compound & space group & functional & remark & net magnetic moment μ [μB/atom] \\
\hline
Pd₇Cu & Fm3̄m, No. 225 & OFR2 & - & 0.00 \\
YNiC₂ & Amm2, No. 38 & DFT (PBEsol) & - & 0.00 \\
ordered Hf₁.₅Ti₀.₅N & C2/m, No. 12 & DFT (r2SCAN) & the magnetic order is undecided & 0.00 \\
CaPb2RuO6 & R-3 & DFT (r2SCAN) & - & 0.20 \\
PbNbO₃ & Imma, No. 74 & DFT (r2SCAN) & - & 0.00 \\
MgRh6As4 & P-6m2 & DFT (r2SCAN) & - & 0.00 \\
Cs₃Hg₆Tl & R3̄m, No. 166 & DFT (r2SCAN) & - & 0.00 \\
HoPt₄B & P6/mmm, No. 191 & DFT (r2SCAN) & 4f moments left out & 0.00 \\
BiNbO₄ & Pbcn, No. 60 & r2SCAN+rVV10 & - & 0.00 \\
Ag₄HfTe₄ & I4̄2m, No. 121 & DFT (r2SCAN) & - & 0.00 \\
Ti3O5 & C2/m & DFT (r2SCAN) & - & 0.00 \\
K2La2O(BO3)2 & P21/c & DFT (r2SCAN) & - & 0.00 \\
La₄ZrN₄ & R3̄m, No. 166 & optB86b-vdW & - & 0.00 \\
protoenstatite (MgSiO₃) & - & r2SCAN0 & - & 0.00 \\
trirutile-type Al₂TeO₆ & - & DFT (r2SCAN) & - & 0.00 \\
IrTe₆I₃ & R3̄c, No. 167 & HSE06+D3 & - & 0.00 \\
CaTiN2 & P4/nmm & r2SCAN+rVV10 & - & 0.00 \\
Bi₂SiO₅ & Cmc2₁, No. 36 & DFT (r2SCAN) & - & 0.00 \\
Dy₄AlS₂ & Cmcm, No. 63 & DFT (r2SCAN) & 4f moments left out; the magnetic order is undecided & 0.05 \\
Ta₄MoMn & P4/mmm, No. 123 & DFT (r2SCAN) & - & 0.00 \\
Sr₃Zn₃Al₂ & Cmcm, No. 63 & DFT (r2SCAN) & - & 0.00 \\
BiScTe3 & R3m & optB88-vdW & - & 0.00 \\
Tl₂GeS₃ & P1̄, No. 2 & hybrid DFT (HSE06) & - & 0.00 \\
Sr₅CrN₅ & C2/m, No. 12 & r2SCAN+rVV10 & - & 0.00 \\
Th₂N₂S & P3̄m1, No. 164 & r2SCANh & - & 0.00 \\
Ba12Ir2Au5 & Pm & DFT (r2SCAN) & - & 0.00 \\
Nb4Ni5Sn5 & I-4 & DFT (r2SCAN) & - & 0.00 \\
Mg₂FeAlPO₃ & P4/nmm, No. 129 & DFT (r2SCAN) & - & 0.00 \\
NdPd3Se4 & Pm-3n & DFT (r2SCAN) & 4f moments left out & 0.00 \\
cryolite-type Na₃InF₆ & - & DFT (r2SCAN) & - & 0.00 \\
K₂TeO₄ & P2₁/c, No. 14 & r2SCAN+rVV10 & - & 0.00 \\
CuZn₂AlS₄ & I4̄2m, No. 121 & r2SCANh & - & 0.00 \\